{"formula": "TiC (titanium monocarbide)", "sg": "#187", "case": "cell parameters taken from MoC", "xc": "HSE03", "mean density of states in a window of roughly ±0.2 eV centred on E_F [states/eV per atom]": 0.138}
{"formula": "Ba5SrTi4O14", "sg": "Amm2", "case": "at 3 GPa", "xc": "LAK", "remark": "doubtful", "hole effective mass (harmonic mean over directions) [m₀]": 1.434}
{"formula": "Cd3S2Te", "sg": "#71", "xc": "LDA", "mean density of states in a window of roughly ±0.2 eV centred on E_F [states/eV per atom]": 0.157}
{"formula": "Zr6NiSn2", "sg": "#189", "xc": "PBEsol", "volume [Å³ per atom]": 20.8}
{"formula": "GdPt3Ge", "sg": "#99", "xc": "r2SCAN", "single-crystal elastic constant C13 [GPa]": 90.08, "single-crystal elastic constant C33 [GPa]": 201.0, "single-crystal elastic constant C44 [GPa]": 40.44, "largest on-site spin moment [μB]": 7.061, "Voigt-Reuss-Hill Poisson ratio ν_VRH": 0.317, "aggregate compressional wave velocity V_P [km/s]": 3.765}
{"formula": "Y2MnNi4As3", "sg": "#115", "xc": "r2SCAN", "volume [Å³ per atom]": 15.7}
{"formula": "Ta2Sn2S7Se", "sg": "P3m1", "xc": "optB88-vdW", "mean density of states in a window of roughly ±0.4 eV centred on E_F [states/eV per atom]": 0.323}
{"formula": "Ag7Ni3", "sg": "#12", "xc": "HSE06", "calculated energy gap [eV]": 0.00}
{"formula": "LaTaN2O", "sg": "#69", "case": "-1.5% equibiaxial strain in (001)", "xc": "PBEsol", "electron band mass [m₀]": 0.35}
{"formula": "Cs3OsO4", "sg": "#139", "xc": "PET-OMat-S (machine-learned potential)", "single-crystal elastic constant C44 [GPa]": 2.98, "Voigt-Reuss-Hill Poisson ratio ν_VRH": 0.366}
{"formula": "PS3F", "sg": "#7", "case": "+2.4% equibiaxial strain in (100)", "xc": "PET-MAD-S 1.6+D3(BJ) (machine-learned potential)", "volume [Å³ per atom]": 23.6}
{"formula": "TaNbAgCo3", "sg": "R3m", "xc": "MS1", "remark": "doubtful: it includes the strain energy of another functional's geometry", "formation energy per atom [eV per atom]": 0.18}
{"formula": "TaCo2Al", "sg": "#225", "xc": "BLYP", "calculated energy gap [eV]": 0.00}
{"formula": "Ni2AgCu5", "sg": "#25", "xc": "HSE06", "volume [Å³ per atom]": 12.3}
{"formula": "CaRuO4", "sg": "#141", "case": "-1% equibiaxial strain in (001)", "xc": "r2SCAN", "remark": "doubtful", "electron band mass [m₀]": 5.72}
{"formula": "CaHgAs", "sg": "#194", "xc": "PBEsol", "density ρ [g/cm^3]": 7.384, "mean nearest-neighbour distance [Å]": 2.935, "lattice parameter a [Å]": 4.775, "cell parameter along the c axis [Å]": 7.189, "mean distance between the mercury site and the 3 closest atoms [Å]": 2.757}